InGaZnO₄ in a low-density amorphous state at 4.75 g/cm³, Ga atom (neighbours O at 1.79, 1.85 and 1.93 Å; nearest metal Zn at 2.92 Å; 1.85 Å from the defect) with the most spin in its sphere at an O vacancy (charge +1; the missing O was bonded to 1 In and 2 Ga; nearest metals Ga at 1.9 Å, In at 2.2 Å, Ga at 2.6 Å, Zn at 3.2 Å and Zn at 3.3 Å) | LAK on r²SCAN geometries (remark: a learned potential made the glass; this form is never the stable one in HSE06) | spin-up minus spin-down s-electron count in the atomic PAW sphere 0.059 electrons | spin-up minus spin-down p occupancy of the atom's PAW sphere 0.068 electrons | d-orbital spin population in the atom's PAW sphere 0.012 electrons
fluorine incorporated in place of oxygen in an amorphous oxide of In, Ga and Zn in the atomic ratio 3:1:2, at an O site with original In–O bond lengths of 2.09, 2.10 and 2.15 Å | r2SCAN (remark: a learned potential made the glass; not checked against measurements; one site in one model) | reaction energy for filling the oxygen vacancy with ½F₂ (charge state 0 → +1, Fermi level at the CBM, negative if favorable) -4.84 eV | reaction energy for filling the oxygen vacancy with ½F₂ (charge state +2 → +1, Fermi level at the CBM, negative if favorable) -3.88 eV